Calculated properties

r²SCAN run on NaTl2SbO6 (space group R3) finished: n(Tl 6s) per atom summed over filled states = 0.8, Tl 6s-band center vs. VBM (occupied states) = -4.98 eV, n(Tl 6p) per atom summed over filled states = 0.7, Tl 6p-band center vs. VBM (occupied states) = -2.56 eV, n(Sb 5s) per atom summed over filled states = 0.7, Sb 5s-band center vs. VBM (occupied states) = -7.19 eV
r²SCAN run on K2Hg(SeO3)2 (space group R-3m) finished: n(K 3p) per atom summed over filled states = 6.0, K 3p-band center vs. VBM (occupied states) = -11.77 eV, n(Hg 5d) per atom summed over filled states = 9.9, Hg 5d-band center vs. VBM (occupied states) = -4.73 eV, n(Se 4p) per atom summed over filled states = 2.2, Se 4p-band center vs. VBM (occupied states) = -4.64 eV
r²SCAN run on V₃IrPt₂ (space group P4/mmm, #123) finished: n(V 3d) per atom summed over filled states = 3.9, DOS-weighted average of E − EF over occupied V 3d states = -1.91 eV, n(Ir 5d) per atom summed over filled states = 7.9, DOS-weighted average of E − EF over occupied Ir 5d states = -3.54 eV, n(Pt 5d) per atom summed over filled states = 8.9, DOS-weighted average of E − EF over occupied Pt 5d states = -4.28 eV
r²SCAN run on Ti₂V₂Ga₃ (space group Cmmm, #65) finished: n(Ti 3d) per atom summed over filled states = 3.0, DOS-weighted average of E − EF over occupied Ti 3d states = -1.47 eV, n(V 3d) per atom summed over filled states = 4.0, DOS-weighted average of E − EF over occupied V 3d states = -1.49 eV, n(Ga 4s) per atom summed over filled states = 1.1, DOS-weighted average of E − EF over occupied Ga 4s states = -7.16 eV
r2SCAN+rVV10 run on C10H16N8O3 (space group I41) finished: n(C 2p) per atom summed over filled states = 2.5, C 2p-band center vs. VBM (occupied states) = -5.95 eV, n(H 1s) per atom summed over filled states = 0.6, H 1s-band center vs. VBM (occupied states) = -7.08 eV, n(O 2p) per atom summed over filled states = 4.8, O 2p-band center vs. VBM (occupied states) = -4.15 eV
r²SCAN run on CsY(SO₄)₂ (space group P-3, #147) finished: n(Cs 5p) per atom summed over filled states = 6.0, Cs 5p-band center vs. VBM (occupied states) = -5.28 eV, n(Y 4d) per atom summed over filled states = 1.1, Y 4d-band center vs. VBM (occupied states) = -4.00 eV, n(S 3p) per atom summed over filled states = 1.2, S 3p-band center vs. VBM (occupied states) = -5.86 eV
r²SCAN run on ZrIr₄Si₂ (space group Pnma, #62) finished: n(Zr 4d) per atom summed over filled states = 3.0, DOS-weighted average of E − EF over occupied Zr 4d states = -3.45 eV, n(Ir 5d) per atom summed over filled states = 8.1, DOS-weighted average of E − EF over occupied Ir 5d states = -3.69 eV, n(Si 3p) per atom summed over filled states = 2.8, DOS-weighted average of E − EF over occupied Si 3p states = -5.46 eV
r²SCAN run on Y2Pt4Al3Si (space group P-4m2) finished: n(Y 4d) per atom summed over filled states = 2.0, DOS-weighted average of E − EF over occupied Y 4d states = -2.70 eV, n(Pt 5d) per atom summed over filled states = 9.0, DOS-weighted average of E − EF over occupied Pt 5d states = -4.22 eV, n(Al 3p) per atom summed over filled states = 2.2, DOS-weighted average of E − EF over occupied Al 3p states = -3.65 eV
r2SCAN+U run on BaAgCoF₆ (space group P1, #1) finished: n(F 2p) per atom summed over filled states = 5.7, F 2p-band center vs. VBM (occupied states) = -2.95 eV
r²SCAN run on Hf2TiNi3PdAs4 (space group Pm) finished: n(Pd 4d) per atom summed over filled states = 9.1, DOS-weighted average of E − EF over occupied Pd 4d states = -4.10 eV, n(As 4s) per atom summed over filled states = 1.5, DOS-weighted average of E − EF over occupied As 4s states = -12.33 eV, n(As 4p) per atom summed over filled states = 3.8, DOS-weighted average of E − EF over occupied As 4p states = -4.51 eV
r²SCAN run on VMn₄Ga (space group C2/m, #12) finished: n(Ga 4p) per atom summed over filled states = 3.0, DOS-weighted average of E − EF over occupied Ga 4p states = -3.44 eV
r²SCAN run on Cs₂KAsO₄ (space group P2₁/m, #11) finished: n(Cs 5p) per atom summed over filled states = 5.9, Cs 5p-band center vs. VBM (occupied states) = -6.77 eV, n(K 3p) per atom summed over filled states = 5.9, K 3p-band center vs. VBM (occupied states) = -11.66 eV, n(As 4s) per atom summed over filled states = 0.5, As 4s-band center vs. VBM (occupied states) = -7.14 eV
r²SCAN run on La₂Zn₇In (space group P-4m2, #115) finished: n(La 5d) per atom summed over filled states = 2.8, DOS-weighted average of E − EF over occupied La 5d states = -1.78 eV, n(La 4f) per atom summed over filled states = 0.2, DOS-weighted average of E − EF over occupied La 4f states = -1.36 eV, n(Zn 3d) per atom summed over filled states = 10, DOS-weighted average of E − EF over occupied Zn 3d states = -7.25 eV
r2SCAN+rVV10 run on Tl₃CaPu₂S₆ (space group C2/m, #12) finished: n(Tl 6s) per atom summed over filled states = 1.9, Tl 6s-band center vs. VBM (occupied states) = -4.64 eV, n(Tl 6p) per atom summed over filled states = 0.9, n(Pu 6d) per atom summed over filled states = 2.3, n(Pu 5f) per atom summed over filled states = 5.1, Pu 5f-band center vs. VBM (occupied states) = -1.37 eV
r²SCAN run on BaLaNi₂ (space group Amm2, #38) finished: n(Ba 5p) per atom summed over filled states = 5.9, DOS-weighted average of E − EF over occupied Ba 5p states = -13.86 eV, n(La 5d) per atom summed over filled states = 2.4, DOS-weighted average of E − EF over occupied La 5d states = -1.94 eV, n(La 4f) per atom summed over filled states = 0.2, DOS-weighted average of E − EF over occupied La 4f states = -1.63 eV
r2SCAN+U run on Na2NiPuO6 (space group P21/c) finished: n(O 2p) per atom summed over filled states = 4.7, O 2p-band center vs. VBM (occupied states) = -2.55 eV
r²SCAN run on TaFe2Ru (space group F-43m) finished: n(Ta 5d) per atom summed over filled states = 4.0, DOS-weighted average of E − EF over occupied Ta 5d states = -3.19 eV, n(Fe 3d) per atom summed over filled states = 6.7, DOS-weighted average of E − EF over occupied Fe 3d states = -2.79 eV, n(Ru 4d) per atom summed over filled states = 7.4, DOS-weighted average of E − EF over occupied Ru 4d states = -3.17 eV
r2SCAN+U run on Ca2CoVO6 (space group P21/m) finished: n(Co 3d) per atom summed over filled states = 6.8, Co 3d-band center vs. VBM (occupied states) = -4.79 eV, n(V 3d) per atom summed over filled states = 2.8, V 3d-band center vs. VBM (occupied states) = -3.94 eV, n(O 2p) per atom summed over filled states = 5.1, O 2p-band center vs. VBM (occupied states) = -2.53 eV
r²SCAN run on Sc₂WRu₅Si₂ (space group P4/mbm, #127) finished: n(Si 3p) per atom summed over filled states = 2.7, DOS-weighted average of E − EF over occupied Si 3p states = -4.93 eV
r2SCAN+U run on NaLiMn(CO₃)(PO₄) (space group P2₁, #4) finished: n(O 2p) per atom summed over filled states = 5.0, O 2p-band center vs. VBM (occupied states) = -3.67 eV
r²SCAN run on BaPdAuGaSn (space group P4/nmm, #129) finished: n(Ga 4s) per atom summed over filled states = 1.5, DOS-weighted average of E − EF over occupied Ga 4s states = -5.97 eV, n(Ga 4p) per atom summed over filled states = 2.4, DOS-weighted average of E − EF over occupied Ga 4p states = -2.83 eV, n(Sn 5s) per atom summed over filled states = 1.6, DOS-weighted average of E − EF over occupied Sn 5s states = -7.42 eV
r2SCAN+rVV10 run on K₂CuHCl₆ (space group P2₁/c, #14) finished: n(Cl 3p) per atom summed over filled states = 5.5, Cl 3p-band center vs. VBM (occupied states) = -1.51 eV
r²SCAN run on Gd₄Si₂O₇S₃ (space group I4₁/amd, #141) finished: n(Gd 5d) per atom summed over filled states = 1.4, Gd 5d-band center vs. VBM (occupied states) = -3.90 eV, n(Gd 4f) per atom summed over filled states = 7.1, Gd 4f-band center vs. VBM (occupied states) = -4.29 eV, n(Si 3p) per atom summed over filled states = 0.9, Si 3p-band center vs. VBM (occupied states) = -6.19 eV
r²SCAN run on Y₃GeOS (space group P2₁/m, #11) finished: n(Y 4d) per atom summed over filled states = 1.7, DOS-weighted average of E − EF over occupied Y 4d states = -3.26 eV, n(Ge 4s) per atom summed over filled states = 1.4, DOS-weighted average of E − EF over occupied Ge 4s states = -8.35 eV, n(Ge 4p) per atom summed over filled states = 3.3, DOS-weighted average of E − EF over occupied Ge 4p states = -1.92 eV
r²SCAN run on Sc₃IrGa₃Sn₂ (space group P-62m, #189) finished: n(Ga 4p) per atom summed over filled states = 2.3, DOS-weighted average of E − EF over occupied Ga 4p states = -4.12 eV, n(Sn 5s) per atom summed over filled states = 1.3, DOS-weighted average of E − EF over occupied Sn 5s states = -8.36 eV, n(Sn 5p) per atom summed over filled states = 3.1, DOS-weighted average of E − EF over occupied Sn 5p states = -3.27 eV
r2SCAN+rVV10 run on GdScS2I2 (space group Pmm2) finished: n(I 5p) per atom summed over filled states = 5.3, I 5p-band center vs. VBM (occupied states) = -1.34 eV
r2SCAN+rVV10 run on Ca₃Sn₂S₇ (space group P6₃, #173) finished: n(Sn 5s) per atom summed over filled states = 1.1, Sn 5s-band center vs. VBM (occupied states) = -7.73 eV, n(Sn 5p) per atom summed over filled states = 2.0, n(S 3p) per atom summed over filled states = 5.0, S 3p-band center vs. VBM (occupied states) = -1.53 eV
r2SCAN+U run on K₃CdNi₂F₉ (space group P-3m1, #164) finished: n(K 3p) per atom summed over filled states = 6.0, K 3p-band center vs. VBM (occupied states) = -10.75 eV, n(Cd 4d) per atom summed over filled states = 9.9, Cd 4d-band center vs. VBM (occupied states) = -5.41 eV, n(Ni 3d) per atom summed over filled states = 8.1, Ni 3d-band center vs. VBM (occupied states) = -1.34 eV
r²SCAN run on EuZn2As2 (space group P-3m1) finished: n(Eu 5d) per atom summed over filled states = 1.7, n(Eu 4f) per atom summed over filled states = 6.9, DOS-weighted average of E − EF over occupied Eu 4f states = -0.39 eV, n(Zn 3d) per atom summed over filled states = 10, DOS-weighted average of E − EF over occupied Zn 3d states = -8.16 eV, n(As 4s) per atom summed over filled states = 1.6
r2SCAN+rVV10 run on K₃Au₃Sb₂ (space group R-3m, #166) finished: n(Sb 5p) per atom summed over filled states = 4.2, Sb 5p-band center vs. VBM (occupied states) = -1.75 eV
r²SCAN run on ScZrPt₄Ga₂ (space group P-6m2, #187) finished: n(Sc 3d) per atom summed over filled states = 1.7, DOS-weighted average of E − EF over occupied Sc 3d states = -2.49 eV, n(Zr 4d) per atom summed over filled states = 2.8, DOS-weighted average of E − EF over occupied Zr 4d states = -2.89 eV, n(Pt 5d) per atom summed over filled states = 8.9, DOS-weighted average of E − EF over occupied Pt 5d states = -3.73 eV
r²SCAN run on YRhSn3 (space group I4mm) finished: n(Y 4d) per atom summed over filled states = 2.0, DOS-weighted average of E − EF over occupied Y 4d states = -2.47 eV, n(Rh 4d) per atom summed over filled states = 8.5, DOS-weighted average of E − EF over occupied Rh 4d states = -3.04 eV, n(Sn 5s) per atom summed over filled states = 1.4, DOS-weighted average of E − EF over occupied Sn 5s states = -7.72 eV